Calculated properties

Q: What does HSE06@PBE give for a (11-20)-oriented surface of trigonal AlGaN2 (P3m1) (6.3 Å slab)?
A: The CBM depth below vacuum is 3.2 eV.

Task: estimate the HSE06@PBE result for a (110)-oriented surface of rock-salt potassium fluoride (5.6 Å slab).
Answer: CBM depth below vacuum 0.9 eV

Task: estimate the r²SCAN result for the (11-20) surface of TiBi2AlO6 (R-3) (5.5 Å film).
Answer: CBM depth below vacuum 3.5 eV

Task: estimate the r2SCAN+rVV10 result for a (110)-oriented surface of cubic boron monophosphide (16.1 Å slab).
Answer: CBM depth below vacuum 5.1 eV